- CaNbNO2 (I4/mcm): GAM volume 12.5 Å³/atom
- Sb8Se9 (R-3m, no. 166), +1% (0001) biaxial strain: r²SCAN+D3(BJ) volume 27.8 Å³/atom